Calculated properties

We ran r2SCAN+D4 on AuGeTe in P-3m1 and found that its net magnetic moment is 0.00 μB per atom.
When O6Si2W in C2/c is calculated with r2SCAN+U (remark: the magnetic order is undecided), the net magnetic moment is 0.22 μB per atom.
When Hg2In2Na in I4/mmm is calculated with r2SCAN+rVV10, the net magnetic moment is 0.00 μB per atom.
We ran r2SCAN meta-GGA on Au3BaMg2 in P6/mmm and found that its net magnetic moment is 0.00 μB per atom.